Computed values

When Mg3HgS2Se2 [R3m] (lattice parameters set to Cd3HgS2Se2 values) is calculated with r2SCAN meta-GGA, the avg. NN distance rNN is 2.582 Å and the average nearest-neighbor distance at the 4-coordinate Mg site is 2.604 Å.
When Ag2HfS2Se [C2/m] ([010] axis strained uniaxially by -2%) is calculated with DFT (PBEsol), the theoretical VBM–CBM gap is 0.88 eV.
We ran MACE-MPA-0 (machine-learned potential) on CrFe2Ru [I4/mmm] and found that its lowest Γ-point phonon frequency excluding acoustic modes (imaginary reported as negative) is 114.6 cm-1.
We ran r2SCAN meta-GGA on Hf3Zr2WN6 [P3m1] and found that its C33 is 517.8 GPa, its C44 is 115.8 GPa, its Poisson's ratio (Voigt–Reuss–Hill average) is 0.274, its isotropic aggregate VP is 6.330 km s⁻¹, its polycrystalline transverse sound velocity is 3.531 km s⁻¹ and its Debye characteristic temperature from elastic data is 518.9 K.